PBEsol run on rhombohedral VB3 [R-3m], under uniaxial strain of +0.8% in the [1-100] direction finished: mean density of states in a window of roughly ±0.2 eV centred on E_F = 0.167 states/eV per atom, total energy per atom referenced to zero strain = 0.802 meV per atom, uniaxial stress σ (positive in tension) = 4.301 GPa
SCAN run on tetragonal Pd2W3 [I4/mmm], at the lattice parameters of Nb3Pd2 finished: mean density of states in a window of roughly ±0.2 eV centred on E_F = 0.728 states/eV per atom
BLYP run on tetragonal CoRhCaP2 [I-4m2], biaxially strained by +1.5% in the (100) plane finished: mean density of states in a window of roughly ±0.2 eV centred on E_F = 0.632 states/eV per atom, spin polarization around the Fermi energy = 18.08 %, largest atomic spin magnetic moment = 0.489 μB
MS-B86bl run on hexagonal Cd3Ir2Sc3 [P-62m] finished: mean density of states in a window of roughly ±0.2 eV centred on E_F = 0.644 states/eV per atom
LDA (VWN) run on rhombohedral SnTe2 (tin ditelluride) [R-3m], pressure: 2 GPa finished: mean density of states in a window of roughly ±0.2 eV centred on E_F = 0.540 states/eV per atom
optB88-vdW run on orthorhombic In3Ti2Hf3 [Immm], under +3.6% shear between [001] and [100] finished: mean density of states in a window of roughly ±0.2 eV centred on E_F = 0.824 states/eV per atom
SOGGA run on AuCu2S2 [I4/mmm], on the lattice of AuAg2S2 finished: mean density of states in a window of roughly ±0.2 eV centred on E_F = 0.282 states/eV per atom
MS-PBEl run on tetragonal RuRbCsCl4Br2 [I-4m2] finished: mean density of states in a window of roughly ±0.2 eV centred on E_F = 0.488 states/eV per atom, spin polarization around the Fermi energy = -100 %, largest atomic spin magnetic moment = 1.458 μB
PBEsol+SOC run on tetragonal IrErSi3 [I4mm], under uniaxial strain of +1.6% in the [001] direction finished: mean density of states in a window of roughly ±0.2 eV centred on E_F = 1.360 states/eV per atom, largest atomic spin magnetic moment = 2.349 μB, largest magnitude of the atomic orbital moment μ_L = 3.586 μB
PBEsol run on BiMnF6 [R-3], on the lattice of BiRuF6 finished: mean density of states in a window of roughly ±0.2 eV centred on E_F = 0.412 states/eV per atom, spin polarization around the Fermi energy = 100 %, largest atomic spin magnetic moment = 3.656 μB
LAK run on rhombohedral Sc2SiO [R-3m] finished: mean density of states in a window of roughly ±0.2 eV centred on E_F = 0.480 states/eV per atom, average band velocity magnitude at E_F = 4.387 10⁵ m/s
r²SCAN run on tetragonal Al3Rh2 [I4/mmm] finished: mean density of states in a window of roughly ±0.2 eV centred on E_F = 0.547 states/eV per atom
vdW-DF3-opt2 run on hexagonal GaPtZr [P-62m] finished: mean density of states in a window of roughly ±0.2 eV centred on E_F = 0.282 states/eV per atom
r²SCAN run on tetragonal Sn2Ag6Sr [P4/mmm] finished: mean density of states in a window of roughly ±0.2 eV centred on E_F = 0.277 states/eV per atom
r²SCAN run on monoclinic SnY4SbS2 [P2/m], biaxially strained by -1.6% in the (010) plane finished: mean density of states in a window of roughly ±0.2 eV centred on E_F = 0.277 states/eV per atom, total energy per atom referenced to zero strain = 5.631 meV per atom, average in-plane stress (tensile positive) = -2.298 GPa
HSE06 run on PdCu2Ag [P4/mmm] finished: mean density of states in a window of roughly ±0.2 eV centred on E_F = 0.217 states/eV per atom, average band velocity magnitude at E_F = 10.23 10⁵ m/s, Hill shear modulus = 36.53 GPa, Hill Young's modulus E_H = 99.99 GPa, elastic tensor component C11 = 182.2 GPa, elastic tensor component C12 = 82.50 GPa